Computed values

formula  system  functional  remark  kinetic energy of the projectile (at 1.3 fs) [eV]  kinetic energy of the projectile (at 11.6 fs) [eV]  kinetic energy of the projectile (at 22.3 fs) [eV]  kinetic energy of the projectile (at 33.2 fs) [eV]  kinetic energy of the projectile (at 44.5 fs) [eV]  kinetic energy of the projectile (at 56.5 fs) [eV]
bare Si(100), with buckled dimers (p(2×2))  one impact of a neutral 25 eV Xe atom, incident along the normal, on a line that passes 1.79 Å from Si at the top and 0.84 Å from Si 1.4 Å below the top, slab at 0 K, depths below the host's highest atom, negative above it  r2SCAN molecular dynamics  one trajectory, not a mean  25.01  24.94  24.60  23.55  21.21  17.21